Simulation summary

PET-OMAD-S (machine-learned potential) predicts that In$_2$PN (space group P-4m2) has a transverse speed of sound in a polycrystal of 2.634 km/s and an elastic Debye temperature of 323.0 K.
DFT (LDA) gives Al$_4$P$_3$As (space group R3m) a transverse speed of sound in a polycrystal of 4.062 km/s and an elastic Debye temperature of 491.2 K.
PET-OMAD-S (machine-learned potential) gives MgZnO2 (space group Cm) a transverse speed of sound in a polycrystal of 3.103 km/s and an elastic Debye temperature of 455.8 K.
DFT-PBEsol gives Ba$_2$TeS (space group P4/mmm) a transverse speed of sound in a polycrystal of 2.083 km/s and an elastic Debye temperature of 206.6 K.
DFT-PBEsol gives Al$_2$PSb (space group P-4m2) a transverse speed of sound in a polycrystal of 3.202 km/s and an elastic Debye temperature of 365.7 K.
PET-OMAD-S (machine-learned potential) predicts that Hg4SeS3 (space group P-43m) has a transverse speed of sound in a polycrystal of 1.348 km/s and an elastic Debye temperature of 152.7 K.
DFT (LDA) predicts that Al$_2$GaP$_2$As (space group I-4m2) has a transverse speed of sound in a polycrystal of 3.689 km/s and an elastic Debye temperature of 445.7 K.
PET-OMAD-S (machine-learned potential) gives TaV3 (space group Fm-3m) a transverse speed of sound in a polycrystal of 1.040 km/s and an elastic Debye temperature of 146.2 K.